First-principles data

compound, system, method, remark, initial-state contribution to the O 1s binding energy shift from the average over O atoms in the defect-free film [eV], "O 1s binding energy shift in the initial-state approximation, relative to the same atom without the defect [eV]"
amorphous InGaZnO4, "O atom (bonded to 2 In and 2 Zn; 3.18 Å from the defect) at an O vacancy (charge 0; the missing O was bonded to 1 In, 1 Ga and 2 Zn; nearest metals Ga at 1.5 Å, Zn at 1.7 Å, In at 2.3 Å, Zn at 2.6 Å and Zn at 3.3 Å)", r²SCAN, not checked against measurements; a learned potential made the glass; with the core hole its sign may differ, 0.46, 0.02